Formula; Case; Functional; Remark; Result
near-interfacial V_O in Si0.75Ge0.25(001)/SiO2/HfO2 (Si0.75Ge0.25 pseudomorphic to Si); 2.6 Å into the amorphous SiO2 from interface 1, the upper (001) face of Si0.75Ge0.25 against SiO2, total charge 0, reaction: among the atoms of Si-Si + a free H atom, a step that breaks Si-H and forms Si-Si and Si-H; HISS; "one path at one site in one model; the start was held apart, and is no minimum; not checked against measurements"; E_IS relative to neutral site + free H atom -0.37 eV
a regular Si-O bond near the interface of monoclinic HfO2(001) on amorphous SiO2; 0.6 Å into the amorphous SiO2 from interface 1, total charge 0, reaction: Si-O + a free H atom → Si• + H-O; HSE06; "one path at one site in one model; the bonds that change differ from those named; not checked against measurements"; "E_IS relative to neutral site + free H atom 0.03 eV; FS energy w.r.t. neutral site + H atom at infinite separation 0.07 eV"